Computed values

Compound	Case	Method	Remark	Result
Hf(OEt)4 adsorbed on bare TiN(100)	adsorbed without dissociation, 0.56/nm²	rev-vdW-DF2	the same calculation in r2SCAN+rVV10 missed its lab check; counts from the monomer, though the vapour can be largely dimers	binding energy to the surface (negative if bound) -3.41 eV
HN(CH₃)₂ adsorbed on the Ir (111) facet	-	RPBE//rev-vdW-DF2	the same calculation in rev-vdW-DF2 missed its lab check	ΔE_ads (negative for stable adsorption) -0.54 eV; formation energy referenced to gas-phase CH₄, NH₃ and H₂ 1.65 eV